DFT results

InMnGaCl$_{6}$ in P312, ferromagnetic by GGA-PBEsol → volume per atom 26.5 A^3/atom
S in P3121 by GGA-PBEsol → ρ 2.137 g cm⁻³, average nearest-neighbor distance 2.069 angstrom, lattice constant c 4.387 angstrom, mean distance d$_{avg}$ of the 2 nearest atoms from the S site 2.069 angstrom [measured: S (α, orthorhombic, Fddd): density 2.08 g/cm³ (293 K)]
Mg$_{2}$HfTiN$_{4}$ in P1 by r²SCAN-L (remark: doubtful: the cells may differ in a second way, such as a distortion that only some of them made, so their differences needn't come from the stated change) → directionally averaged hole effective mass (harmonic mean) 1.640 m_e
Ti$_{3}$Ir in Fm$\bar{3}$m by SevenNet-0 (machine-learned potential) (remark: not the ground state) → relative total energy (Pm$\bar{3}$n phase taken as zero) 117.0 meV per atom
Ag2UF6 in P-62m by PBEsol+U → B$_{0}$ 75 GPa
manganese monoboride in I4$_{1}$/amd by r²SCAN+rVV10 → average DOS within approximately ±0.2 eV of the Fermi level 0.294 states/eV per atom, spin polarisation of the electronic states near the Fermi level -1.48 %, largest atomic spin magnetic moment 2.306 Bohr magnetons
Rb$_{2}$Sc$_{2}$Bi$_{2}$Te in I4/mmm by r²SCAN → ΔE$_{f}$ -0.77 eV per atom
Pb$_{5}$CdS$_{3}$Te$_{3}$ in P3m1 by r²SCAN → lattice constant a 4.365 angstrom, lattice constant c 21.37 angstrom, ρ 7.662 g cm⁻³, average nearest-neighbor distance 3.057 angstrom
Hf$_{4}$NiGaN$_{2}$ in P$\bar{6}$m2 by PET-OMat-S (machine-learned potential) (remark: without LO-TO splitting) → highest-frequency Γ mode without LO–TO splitting 494 1/cm
BePbHgSe$_{3}$ in Cm by GGA-PBEsol → directionally averaged hole effective mass (harmonic mean) 0.671 m_e
Hg$_{3}$ZnS$_{2}$Te$_{2}$ in P3m1, (0001)-plane biaxial strain: +2.4% by OFR2 → strain energy 7.933 meV per atom, ⟨σ$_{∥}$⟩ (tension positive) 1.884 GPa
SbSiSe in P4/nmm by HSE → average DOS within approximately ±0.2 eV of the Fermi level 0.490 states/eV per atom